Computed values

When orthorhombic ordered W0.5Mo0.5O3 in Amm2, #38 (+2.25% [010]/[001] shear strain) is calculated with GGA-PBE (remark: doubtful), the hole mass (harmonic mean over directions) is 1.625 m_e. When Sn4Ge2SeTe5 in P3m1 (+1.5% biaxial strain in the (0001) plane) is calculated with GGA-PBEsol, the volume is 29 Å³/atom. We ran GGA-PBE on monoclinic RbLaHfZrO6 in Cm, #8 (+4.5% [010]/[001] shear strain) and found that its energy relative to the unstrained cell is 6.499 meV/atom and its shear stress is 3.272 GPa. When hexagonal WOSe in P-6m2, #187 (under uniaxial strain of -4.5% in the [0001] direction, other dimensions fixed) is calculated with rev-vdW-DF2, the lowest optical phonon at the zone centre (negative if imaginary) is 25.69 cm⁻¹.